With HSE06 hybrid DFT, we obtain for trigonal AlGaN3Sc (P3m1, trigonal) ([0001], [11-20] shear strain component = +5.4%) a calculated lowest direct bandgap of 3.096 eV. Calculations on BaMgZn2 (R3m) (-1% uniaxial strain along [0001]) with r2SCAN meta-GGA yield an electronic DOS in a window of about ±0.2 eV centered on the Fermi energy of 0.694 states/eV per atom, an average electron speed at the Fermi level of 4.082 10⁵ m/s, a ΔE vs. the undeformed cell of 0.425 meV per atom and a stress along the uniaxial loading direction (positive for tension) of -0.473 GPa.